the reaction Ni(Me-amd)2(g) + 2 Al(CH3)3(g) → Ni(s) + 2 Al(Me-amd)(CH3)2(g) + C2H6(g), Me-amd: N,N'-dimethylacetamidinate; ωB97M(2) with measured sublimation enthalpies (remark: the same calculation in ωB97M-V missed its lab check); change in enthalpy on reaction, ΔH, at 298 K: -3.87 eV
the reaction Rh(cod)Cp(g) + 5/4 CH3OH(g) → Rh(s) + 13/8 cod(g) + 5/4 HCHO(g), cod: 1,5-cyclooctadiene; ωB97M(2) with measured sublimation enthalpies (remark: the same calculation in ωB97M-V missed its lab check); change in enthalpy on reaction, ΔH, at 298 K: 1.04 eV
formation of solid tungsten from W(CO)<sub>6</sub>(g) and 3 O<sub>2</sub>(g) with release of 6 CO<sub>2</sub>(g); ωB97M-V with measured sublimation enthalpies (remark: this method missed its lab check); change in enthalpy on reaction, ΔH, at 298 K: -15.07 eV